First-principles data

GaSb, vacancy on the antimony sublattice (VSb), charge -1, atom: Ga with 4 Sb at 2.64 to 2.67 Å, 5.2 Å from the defect by r²SCAN ΔSCF (remark: such values missed their lab check, which had only other elements; metastable, as the same atoms form a lower defect; one k-point can split like atoms by about 0.3 eV) → ΔBE(Ga 2p) vs. defect-free bulk -0.30 eV, initial-state Ga 2p binding-energy shift with respect to the pristine crystal -0.28 eV, final-state contribution to the Ga 2p core-level shift relative to the perfect crystal -0.02 eV
amorphous Ga-Zn oxide (Ga:Zn = 5:1), Ga atom (neighbours O at 1.84, 1.84 and 1.87 Å; H at 1.60 Å; nearest metal Zn at 2.97 Å; 1.6 Å from the defect) at an O vacancy holding one H (charge +1; as H on metal; the missing O was bonded to 3 Ga; nearest metals Ga at 1.9 Å, Ga at 2.0 Å, Ga at 2.3 Å, Ga at 3.4 Å and Ga at 3.4 Å) by HSE06 ΔSCF on r²SCAN geometries (remark: not checked against measurements; a learned potential made the glass; without the cell's charged background, about 0.2 eV higher per unit of positive charge) → ΔBE(Ga 2p) relative to the Ga mean in the defect-free film 0.25 eV
amorphous multicomponent oxide with In, Ga and Zn cations in a mole ratio of 1:2:1, Ga atom (neighbours O at 1.93, 1.94, 1.95 and 2.14 Å; H at 1.59 Å; nearest metal Zn at 2.88 Å; 1.59 Å from the defect) at an O vacancy holding one H (charge -1; as H on metal; the missing O was bonded to 1 In, 1 Ga and 1 Zn; nearest metals In at 1.6 Å, Zn at 1.9 Å, Ga at 2.1 Å, Ga at 3.1 Å and Ga at 3.3 Å) by HSE06 ΔSCF on r²SCAN geometries (remark: not checked against measurements; a learned potential made the glass; it may ionize in a larger cell; metals trap two of the electrons, and in HSE06 such forms are almost never as stable as charge +1; includes a lasting rearrangement of the glass; without the cell's charged background, about 0.2 eV higher per unit of positive charge) → ΔBE(Ga 2p) relative to the Ga mean in the defect-free film 0.01 eV
monoclinic Ga₂O₃, tellurium dopant on an oxygen site (TeO), charge +2, on the O site with 3 Ga at 1.84 to 1.94 Å, atom: Ga with 5 O at 1.91 to 2.15 Å and 1 Te at 2.53 Å, 2.5 Å from the defect by r²SCAN ΔSCF (remark: such values missed their lab check, which had only other elements) → Ga 2p binding energy shift with respect to the corresponding site in the pristine bulk 0.52 eV, ΔE_B(Ga 2p) relative to the perfect-crystal Ga site average 0.47 eV, initial-state contribution to the Ga 2p core-level shift relative to the same site in the perfect crystal 0.87 eV, screening contribution to the Ga 2p binding-energy shift with respect to the corresponding site in the pristine crystal -0.35 eV
Si3N4 on the polar faces of Al0.25Ga0.75N, Ga atom (bonded to 3 N at 1.85 to 1.99 Å; 1.9 Å from the defect's centre; 1.4 Å into the Al0.25Ga0.75N from the interface at the N face (000-1) of Al0.25Ga0.75N) at an N vacancy (charge +1; 0.8 Å into the Al0.25Ga0.75N from the interface at the N face (000-1) of Al0.25Ga0.75N) in a stack by PBEsol ΔSCF on HSE06 geometries (remark: atoms' shifts narrowly missed their lab check; one small model of the interface) → Ga 2p chemical shift relative to the same atom in the absence of the defect 0.44 eV, Ga 2p initial-state shift referenced to the same atom without the defect 0.83 eV, final-state term of ΔE_B(Ga 2p) relative to the same atom in the defect-free model -0.39 eV
amorphous In-Ga-Zn oxide (In:Ga:Zn = 2:1:1), Ga atom (with a share of the trapped electrons; neighbours O at 1.85, 1.90 and 1.90 Å; nearest metal Ga at 2.43 Å; 1.11 Å from the defect) at an O vacancy (charge 0; the missing O was bonded to 1 In and 2 Ga; nearest metals Ga at 1.1 Å, Ga at 1.7 Å, In at 2.6 Å, In at 3.0 Å and Zn at 3.3 Å) by LAK ΔSCF on r²SCAN geometries (remark: not checked against measurements; a learned potential made the glass) → ΔBE(Ga 2p) relative to the Ga mean in the defect-free film -0.54 eV
a-InGaO (In:Ga = 1:5), Ga atom (neighbours O at 1.86, 1.88 and 1.92 Å; H at 1.54 Å; nearest metal Ga at 3.16 Å; 1.54 Å from the defect) at an O vacancy holding one H (charge -1; as H on metal; the missing O was bonded to 1 In and 2 Ga; nearest metals Ga at 1.7 Å, In at 1.9 Å, Ga at 2.1 Å, Ga at 3.1 Å and Ga at 3.6 Å) by HSE06 ΔSCF on r²SCAN geometries (remark: not checked against measurements; a learned potential made the glass; metals trap two of the electrons, and in HSE06 such forms are almost never as stable as charge +1; without the cell's charged background, about 0.2 eV higher per unit of positive charge) → ΔBE(Ga 2p) relative to the Ga mean in the defect-free film -0.28 eV
a-GaZnO (Ga:Zn = 1:2), Ga atom (neighbours O at 1.84, 1.87, 1.88 and 1.88 Å; nearest metal Zn at 2.87 Å; 2.49 Å from the defect) at interstitial H (charge +1; as a hydroxyl; nearest metals Zn at 2.3 Å, Zn at 2.4 Å, Ga at 2.5 Å, Zn at 2.8 Å and Zn at 3.0 Å) by LAK ΔSCF on r²SCAN geometries (remark: not checked against measurements; a learned potential made the glass; without the cell's charged background, about 0.2 eV higher per unit of positive charge) → ΔBE(Ga 2p) relative to the Ga mean in the defect-free film 0.36 eV
SiO₂/GaN system (polar GaN orientations), Ga atom (bonded to 2 N at 2.18 to 2.21 Å with an angle of 94°; 2.6 Å from the defect's centre; 0.2 Å into the GaN from the interface at the Ga face (0001) of GaN) at an N vacancy with added O (charge -1; 1.4 Å into the GaN from the interface at the Ga face (0001) of GaN) in a stack by r²SCAN ΔSCF on HSE06 geometries (remark: atoms' shifts narrowly missed their lab check; one small model of the interface) → Ga 2p chemical shift relative to the same atom in the absence of the defect -1.83 eV
amorphous SiO₂/amorphous InGaZnO₄ heterostructure, Ga atom (bonded to 4 O at 1.81 to 1.90 Å; 4.0 Å from the defect's centre; 3.0 Å into the amorphous InGaZnO4 from the interface) at an O vacancy with added H (charge +3; 3.0 Å into the amorphous InGaZnO4 from the interface) in a stack by r²SCAN ΔSCF on HSE06 geometries (remark: atoms' shifts narrowly missed their lab check; one small model of the interface; includes a wider rearrangement of the stack; an unsure alignment; atoms move off their sites; the passivant doesn't stay bonded at the defect) → Ga 2p core-level shift with respect to the mean binding energy in the interior of a-InGaZnO₄ without the defect -0.02 eV
a-GaZnO (Ga:Zn = 1:1), Ga atom (with a share of the trapped electrons; neighbours O at 1.86, 1.92 and 1.96 Å; nearest metal Zn at 2.44 Å; 3.38 Å from the defect) at interstitial H (charge -1; as a hydroxyl; nearest metals Zn at 2.2 Å, Zn at 2.3 Å, Ga at 2.4 Å, Ga at 2.5 Å and Zn at 2.6 Å) by LAK ΔSCF on r²SCAN geometries (remark: not checked against measurements; a learned potential made the glass; metals trap two of the electrons; includes a lasting rearrangement of the glass; without the cell's charged background, about 0.2 eV higher per unit of positive charge) → ΔBE(Ga 2p) relative to the Ga mean in the defect-free film -0.48 eV
amorphous Al2O3 on amorphous InGaZnO4, Ga atom (bonded to 4 O at 1.82 to 1.90 Å; 3.4 Å from the defect's centre; 1.2 Å into the amorphous InGaZnO4 from the interface) at an O vacancy with added H (charge +3; 0.4 Å into the amorphous InGaZnO4 from the interface) in a stack by PBEsol ΔSCF on HSE06 geometries (remark: atoms' shifts narrowly missed their lab check; one small model of the interface; includes a wider rearrangement of the stack; an unsure alignment; atoms move off their sites; the passivant doesn't stay bonded at the defect) → Ga 2p chemical shift relative to the same atom in the absence of the defect 0.68 eV, Ga 2p initial-state shift referenced to the same atom without the defect 0.79 eV, final-state term of ΔE_B(Ga 2p) relative to the same atom in the defect-free model -0.11 eV
amorphous multicomponent oxide with In, Ga and Zn cations in a mole ratio of 10:1:1, Ga atom (neighbours O at 1.92, 1.95, 1.99 and 2.00 Å; H at 1.63 Å; nearest metal In at 3.23 Å; 1.63 Å from the defect) at interstitial H (charge -1; as H on metal; nearest metals Ga at 1.6 Å, In at 2.9 Å, In at 3.1 Å, Zn at 3.2 Å and In at 3.3 Å) by HSE06 ΔSCF on r²SCAN geometries (remark: not checked against measurements; a learned potential made the glass; the structure isn't a minimum in HSE06; usually not the lowest form at this charge; without the cell's charged background, about 0.2 eV higher per unit of positive charge) → ΔBE(Ga 2p) relative to the Ga mean in the defect-free film -0.24 eV
Al₂O₃-on-Al₀.₂₅Ga₀.₇₅N heterostructure with (0001) substrate orientation, Ga atom (bonded to 3 N at 1.90 to 1.92 Å and 1 F at 1.98 Å; bonded to the added F; 1.2 Å into the Al0.25Ga0.75N from the interface at the Ga face (0001) of Al0.25Ga0.75N) at an O vacancy with added F (charge +1; 0.8 Å into the amorphous Al2O3 from the interface at the Ga face (0001) of Al0.25Ga0.75N) in a stack by PBEsol ΔSCF on HSE06 geometries (remark: atoms' shifts narrowly missed their lab check; one small model of the interface; the glass has partly ordered) → Ga 2p core-level shift (CLS) from the mean binding energy inside the Al₀.₂₅Ga₀.₇₅N in the absence of the defect 0.98 eV, initial-state contribution to the Ga 2p core-level shift relative to the mean line position inside defect-free Al₀.₂₅Ga₀.₇₅N 0.76 eV, final-state contribution to the Ga 2p binding-energy shift relative to the mean line inside defect-free Al₀.₂₅Ga₀.₇₅N 0.22 eV
GaP, silicon dopant on a phosphorus site (SiP), charge -1, atom: Ga with 1 Si at 2.35 Å and 3 P at 2.37 Å, 2.3 Å from the defect by PBEsol ΔSCF on r²SCAN geometries (remark: such values missed their lab check, which had only other elements; one k-point can split like atoms by about 0.3 eV) → ΔBE(Ga 2p) vs. defect-free bulk -0.69 eV
amorphous In-Ga-Zn oxide (In:Ga:Zn = 5:1:6), Ga atom (neighbours O at 1.84, 2.01, 2.04 and 2.07 Å; H at 1.68 Å; nearest metal Zn at 2.80 Å; 1.68 Å from the defect) at an O vacancy holding two H (charge +2; as one H on metal and a hydroxyl; the missing O was bonded to 2 In and 1 Ga; nearest metals Ga at 1.8 Å, In at 2.3 Å, In at 2.4 Å, Zn at 3.4 Å and Zn at 3.7 Å) by r²SCAN ΔSCF (remark: not checked against measurements; a learned potential made the glass; without the cell's charged background, about 0.2 eV higher per unit of positive charge) → ΔBE(Ga 2p) relative to the Ga mean in the defect-free film 0.20 eV
Al₂O₃-on-GaN heterostructure with (0001) substrate orientation, Ga atom (bonded to 4 N at 1.91 to 2.05 Å; 3.2 Å from the defect's centre; 4.3 Å into the GaN from the interface at the N face (000-1) of GaN) at a Ga vacancy (charge +3; 4.2 Å into the GaN from the interface at the N face (000-1) of GaN) in a stack by HSE06 ΔSCF (remark: atoms' shifts narrowly missed their lab check; one small model of the interface; the glass has partly ordered; atoms move off their sites; not converged with the cell's size) → Ga 2p chemical shift relative to the same atom in the absence of the defect 0.87 eV
a-InGaO (In:Ga = 1:1), Ga atom (neighbours O at 1.85, 1.91 and 1.93 Å; H at 1.57 Å; nearest metal Ga at 3.00 Å; 1.57 Å from the defect) at an O vacancy holding one H (charge +1; as H on metal; the missing O was bonded to 1 In and 2 Ga; nearest metals Ga at 1.9 Å, In at 2.3 Å, Ga at 2.8 Å, In at 3.5 Å and In at 3.6 Å) by r²SCAN ΔSCF (remark: not checked against measurements; a learned potential made the glass; without the cell's charged background, about 0.2 eV higher per unit of positive charge) → ΔBE(Ga 2p) relative to the Ga mean in the defect-free film -0.25 eV
a-GaZnO (Ga:Zn = 2:1), metal with a share of the trapped electrons at an O vacancy (charge 0) by r²SCAN ΔSCF (remark: not checked against measurements; a learned potential made the glass; some sites include a lasting rearrangement of the glass) → mean Ga 2p core-level binding-energy shift over 52 Ga sites (relative to the Ga mean in the defect-free film) -0.43 eV, minimum Ga 2p core-level shift (CLS) across 52 Ga sites, referenced to the mean Ga binding energy in the defect-free film -1.35 eV, highest Ga 2p core-level shift among 52 Ga sites, relative to the mean Ga 2p binding energy of the defect-free film 0.09 eV, Ga 2p ΔBE spread (1σ over the 52 selected sites that are Ga) 0.29 eV, mean shift in Ga 2p core-electron binding energy (ΔCEBE) across the 46 sites whose first coordination shell is 3 O, measured from the Ga average in the defect-free film -0.40 eV, mean shift in Ga 2p core-electron binding energy (ΔCEBE) across the 6 sites whose first coordination shell is 4 O, measured from the Ga average in the defect-free film -0.60 eV
a-InGaO (In:Ga = 3:1), Ga atom (neighbours O at 1.82, 1.83, 1.88 and 1.94 Å; nearest metal In at 3.03 Å), quenched sample no. 8, free of defects by LAK ΔSCF on r²SCAN geometries (remark: not checked against measurements; a learned potential made the glass) → ΔBE(Ga 2p) relative to the Ga mean in the defect-free film 0.17 eV
amorphous multicomponent oxide with In, Ga and Zn cations in a mole ratio of 1:4:1, Ga atom (neighbours O at 1.86, 1.86, 1.86 and 1.87 Å; nearest metal Ga at 2.86 Å; 2.34 Å from the defect) at an O vacancy (charge +2; the missing O was bonded to 1 In and 3 Ga; nearest metals Ga at 2.1 Å, Ga at 2.2 Å, Ga at 2.3 Å, In at 2.5 Å and Ga at 3.1 Å) by r²SCAN ΔSCF (remark: not checked against measurements; a learned potential made the glass; includes a lasting rearrangement of the glass; without the cell's charged background, about 0.2 eV higher per unit of positive charge) → ΔBE(Ga 2p) relative to the Ga mean in the defect-free film 0.45 eV
pseudomorphic Al0.25Ga0.75N on GaN(0001), Ga atom (bonded to 3 N at 1.97 to 2.08 Å and 1 Ga at 2.66 Å; 1.8 Å from the defect's centre; 6.1 Å into the GaN from the interface at the Ga face (0001) of GaN) at an N vacancy (charge -1; 6.2 Å into the GaN from the interface at the N face (000-1) of GaN) in a stack by r²SCAN ΔSCF on HSE06 geometries (remark: atoms' shifts narrowly missed their lab check; one small model of the interface; the alloy is an ordered stand-in) → Ga 2p chemical shift relative to the same atom in the absence of the defect -0.85 eV
AlN, nitrogen-gallium pair (Nᵢ–Ga_Al), charge +3, atom: Ga with 3 N at 1.86 to 1.87 Å, part of the defect by PBEsol ΔSCF on r²SCAN geometries (remark: such values missed their lab check, which had only other elements) → Ga 2p core-level binding energy shift relative to substitutional Ga on the Al site in charge state 0 2.22 eV
amorphous multicomponent oxide with In, Ga and Zn cations in a mole ratio of 2:1:2, metal with a share of the trapped electrons at interstitial H (charge -1; with two electrons trapped on metals) by r²SCAN ΔSCF (remark: not checked against measurements; a learned potential made the glass; without the cell's charged background, about 0.2 eV higher per unit of positive charge; some sites may ionize in a larger cell; most sites include a lasting rearrangement of the glass; most sites are probably less stable than at charge +1) → mean Ga 2p core-level binding-energy shift over 4 Ga sites (relative to the Ga mean in the defect-free film) -0.36 eV, minimum Ga 2p core-level shift (CLS) across 4 Ga sites, referenced to the mean Ga binding energy in the defect-free film -0.74 eV, highest Ga 2p core-level shift among 4 Ga sites, relative to the mean Ga 2p binding energy of the defect-free film -0.15 eV